DFT results

RPBE gives atomic O adsorbed on W(110), with half a layer of O in threefold hollows (2×1) (adsorbate density 0.88 nm^-2) (remark: a bond of the surface opens) a shortest bond from adsorbate O to surface W of 2.06 Å.